First-principles data

- BeCd2HgSe4 in Pmm2: HSE06@PBE calculated Eg (direct) 1.324 eV
- CdHgZnS3 in P3m1: DFT-PBE volume 24 A^3/atom
- Al5NP4 in Imm2, uniaxial strain ε = +0.8% along [010]: PBE+D3 volume 18 A^3/atom
- InGa4AlN6 in P3m1: MACE-MPA-0 (machine-learned potential) E_form -0.5 eV per atom
- GaPO4 in I-4: MACE-MPA-0 (machine-learned potential) Voigt–Reuss–Hill shear modulus 20.72 GPa, VRH Young's modulus 48.21 GPa, single-crystal elastic constant C11 59.95 GPa, single-crystal elastic constant C12 -12.17 GPa, single-crystal elastic constant C13 18.19 GPa, single-crystal elastic constant C33 53.27 GPa
- Sn3GeO4 in C2/m, pressurized to 6 GPa: rev-vdW-DF2 volume 15 A^3/atom
- In2Al3P2As3 in Cm, uniaxial strain ε = +2.4% along [001]: PET-OMAD-S (machine-learned potential) volume 24 A^3/atom
- InGaAl4N6 in Cm: HSE06@PBE calculated Eg (direct) 3.653 eV